DFT results

Q: What does r2SCAN give for potassium sodium rhenium hydride (KNaReH9) in Pnma?
A: The 1D u_rms(K) at 298 K is 0.149 Å, the 1D u_rms(Na) at 298 K is 0.154 Å, the 1D u_rms(Re) at 298 K is 0.110 Å and the 1D u_rms(H) at 298 K is 0.197 Å.

Q: What does r2SCAN give for Na6PbO5 in I4mm?
A: The 1D u_rms(Na) at 298 K is 0.111 Å, the 1D u_rms(Pb) at 298 K is 0.072 Å and the 1D u_rms(O) at 298 K is 0.101 Å.

Q: What does r2SCAN give for PtSiSb in P21/c?
A: The 1D u_rms(Pt) at 298 K is 0.060 Å, the 1D u_rms(Si) at 298 K is 0.071 Å and the 1D u_rms(Sb) at 298 K is 0.066 Å.

Task: estimate the r2SCAN result for intermetallic LaNiIn in P-62m.
Answer: 1D u_rms(La) at 298 K 0.101 Å, 1D u_rms(Ni) at 298 K 0.122 Å and 1D u_rms(In) at 298 K 0.099 Å